Calculations on hexagonal yttrium oxysulfide in P-3m1, #164 with r2SCAN yield a strongest Raman line of 437 cm-1, a strongest Raman line percent of area of 35, a strongest Raman line efficiency of 110 ×10⁻⁹ per cm per sr, a total Raman efficiency of 330 ×10⁻⁹ per cm per sr and a mean electronic permittivity of 4.73.
With r2SCAN, we obtain for Zn₂Sr₂O₂TeSe in P3m1, #156 a strongest Raman line of 89 cm-1, a strongest Raman line percent of area of 16, a strongest Raman line efficiency of 71 ×10⁻⁹ per cm per sr, a total Raman efficiency of 430 ×10⁻⁹ per cm per sr and a mean electronic permittivity of 5.16.